Computed values

compound & symmetry & theory & linear thermal expansion coefficient α$_{c}$ at 300 K calculated with a machine learning interatomic potential [ppm/°C] & lab value \\
\hline
YCo$_{2}$Si$_{2}$ & #139 & a learned potential, quasi-harmonic to first order, on a structure that the potential relaxed and DFT didn't & 7.1 & - \\
V4GaSnC2 & P-6m2 & a learned potential, quasi-harmonic to first order, on a structure that the potential relaxed and DFT didn't & 10.0 & - \\
α-LiMgP & - & a learned potential, quasi-harmonic to first order, on a structure that the potential relaxed and DFT didn't & 14.3 & - \\
SrCoGe$_{3}$ & #107 & a learned potential, quasi-harmonic to first order, on a structure that the potential relaxed and DFT didn't & 10.0 & - \\
CuZn2GaTe4 & I-42m & a learned potential, quasi-harmonic to first order, on a structure that the potential relaxed and DFT didn't & 6.1 & - \\
corundum-type Ti2O3 & R-3c & a learned potential, quasi-harmonic to first order, on a structure that the potential relaxed and DFT didn't & 12.5 & linear thermal expansion coefficient 26 10⁻⁶/K (along c, 283 to 333 K) \\
gamma-magnesium orthogermanate & - & a learned potential, quasi-harmonic to first order, on a structure that the potential relaxed and DFT didn't & 6.4 & - \\
ScNiSi & Pnma & a learned potential, quasi-harmonic to first order, on a structure that the potential relaxed and DFT didn't & 8.0 & - \\